| formula | space group | case | theory | remark | ionization potential (IP) [eV] |
|---|---|---|---|---|---|
| RhGaSe3 | - | neutral V(Se) (next to 1 Ga and 3 Rh) in a sheet, 20-site supercell | HSE | doubtful | 5.5 |
| MgCd4O5 | I4/m | (001) surface, 4.6 Å film | HSE12 | - | 5.7 |
| PdCrO4 | I41md | (110) surface, 4.5 Å film | GGA-PBEsol | - | 6.7 |
| GaB2P2Sb (11-20) | P3m1 | thickness t = 9.0 Å | HLE16 | - | 6.1 |
| MgCd4S5 | R3m | (11-20) surface, 4.1 Å film | EV93 | - | 5.8 |
| W3Mo2S7Se3 | Cm | two-dimensional structure, 1-layer | r²SCAN+D3(BJ) | doubtful | 5.6 |
| NbS2F2 | P-1 | two-dimensional structure, 2 ML | LDA | - | 5.7 |
| HfS2Br2 | - | two-dimensional structure | GGA-PBEsol | - | 6.1 |
| SrCa5Se6 (010) | C2/m | thickness t = 18.9 Å | r²SCAN | - | 4.6 |
| Ge3Si2C (100) | I-4m2 | H-terminated 7.4 Å slab | vdW-DF3-opt2 | - | 4.2 |
| Cd4ZnS3Se2 (010) | Cm | thickness t = 4.1 Å | vdW-DF-cx | - | 6.0 |
| Ga5PAs3Sb (010) | Imm2 | thickness t = 8.1 Å | SCAN+rVV10 | - | 4.8 |
| W2S3Se | P21/m | sheet, 2 layers | rev-vdW-DF2 | - | 5.1 |
| NaTaN2 (110) | I-42d | thickness t = 7.5 Å | r²SCAN+D3(BJ)-ATM | - | 3.9 |
| Sr2Sb2Te | I4/mmm | (101) surface, 4.2 Å film | HISS | - | 3.7 |
| Sr2Sn (001) | Pnma | thickness t = 10.0 Å | GGA-PBEsol | - | 2.6 |
| CsGaSe2 (001) | C2/c | thickness t = 11.3 Å | r²SCAN | - | 5.3 |
| Ca2BiF | P21/c | (001) surface, 10.3 Å film | BEEF-vdW | - | 4.3 |
| GeSi5 | P21/m | (010) surface, 3.9 Å film, hydrogen-capped | r²SCAN+rVV10 | - | 5.2 |
| Cd2SnO4 (110) | C2/m | thickness t = 12.5 Å | GGA-PBEsol | - | 6.5 |
| MnBiSe2Br | - | film with its surfaces parallel to the (001) planes, ca. 13 Å thick, outermost bismuth exchanged for antimony | r²SCAN | - | 4.8 |
| Mg3Sn5O8 | Cmm2 | two-dimensional structure, 1-layer | r²SCAN+rVV10 | doubtful | 5.2 |
| Ca3STe2 (10-10) | P6_3/mmc | thickness t = 7.3 Å | r²SCAN | doubtful: the cells may differ in a second way, such as a distortion that only some of them made, so their differences needn't come from the stated change | 4.1 |
| CaCO3-IIIb (100) | P-1 | thickness t = 8.7 Å | HSE | - | 6.8 |
| TlFeBr3 (010) | Pnma | thickness t = 3.8 Å | GGA-PBEsol | - | 4.8 |
| Ga2AlBAs4 (010) | Cm | thickness t = 5.7 Å | HISS | - | 5.7 |
| Pb2HgS3 (100) | C2/m | thickness t = 12.0 Å | mTASK | - | 4.5 |
| NaAcTe2 (11-20) | R-3m | thickness t = 4.7 Å | HSE | - | 5.4 |
| In5PAs4 | Imm2 | (100) surface, 8.6 Å film | GGA-PBEsol | - | 5.0 |
| GeTiTe3 | R-3 | two-dimensional structure, 1-layer | HSE06+D3(BJ) | doubtful | 5.4 |
| CdAl4As4Se (11-20) | R3m | thickness t = 6.1 Å | N12-SX | - | 5.6 |
| BaScAuTe3 (110) | Cmcm | thickness t = 8.3 Å | BEEF-vdW | - | 4.6 |